DFT results

Compound & Space group & Theory & me* [m_e] \\
\hline
NaLi₂AcP₂ & #164 & GGA-PBEsol & 0.41 \\
AsSBr & #186 & rev-vdW-DF2 & 0.71 \\
Cs2SnCl3Br & I4mm & r²SCAN & 0.27 \\
SrTlClBr2 & P21/m & vdW-DF3-opt1 & 0.75 \\